[r²SCAN+D3(BJ)] C34H16 (space group #14), (001)-plane biaxial strain: -2.25%: hole mass (harmonic mean over directions) = 2.430 m_e
[PBEsol] TaSi6C3Ge4 (space group #160): volume = 16.3 Å³ per atom
[PET-OMat-S (machine-learned potential)] Cu3V (space group #225): formation energy = 0.15 eV per atom
[SCAN] Pb4Pd3 (space group #166): calculated band gap = 0.00 eV
[PET-MAD-S 1.6 (machine-learned potential)] CuAg2GeSe2Te2 (space group #1): formation energy = -0.11 eV per atom
[LDA] NaYGe2S4 (space group #10) (remark: doubtful): hole mass (harmonic mean over directions) = 0.545 m_e
[LDA] Fe2WCSn (space group #123), +2% equibiaxial strain in (001), other strain components zero: density of states within about 0.2 eV of the Fermi level = 0.759 states/eV per atom, spin polarisation near the Fermi level = -35.67 %, largest spin moment on one atom = 1.600 μB, orbital moment of the most magnetic element = 0.082 μB, energy relative to the unstrained cell = 11.62 meV/atom, mean in-plane stress, positive in tension = 8.587 GPa
[r2SCAN] LuNiGa2 (space group Cmcm): density = 9.518 g/cm³, mean distance to the nearest neighbour = 2.540 Å, lattice constant a = 4.056 Å, lattice constant b = 9.815 Å, lattice constant c = 6.541 Å, mean distance from the Ga site to its 12 nearest neighbours = 2.853 Å